DFT results

Q: What does transition-state theory on ωB97M-V//r²SCAN+rVV10 give for the reaction O-[C3H9Si]* + MoO2Cl2 → O-MoOCl2(O[C3H9Si])* at a full inhibitor layer of (dimethylamino)trimethylsilane (bound by SiMe3(NMe2) + H* → SiC3H9* + C2H7N; 2.5 per nm²) on α-cristobalite SiO2(101) surface with a single-silanol density of 4.9 nm⁻² (1.63 nm² supercell, gas pressure 10 Pa) (remark: not checked against measurements; the product can fall back, so it assumes a further step that takes 1 s; with estimated vibrations)?
A: The log₁₀ of the net reaction rate per surface site (s⁻¹) at 250 °C, side reactions ignored is -16.8, the log₁₀ of the net reaction rate per surface site (s⁻¹) at 400 °C, side reactions ignored is -13.5 and the log₁₀ of the net reaction rate per surface site (s⁻¹) at 550 °C, side reactions ignored is -12.5.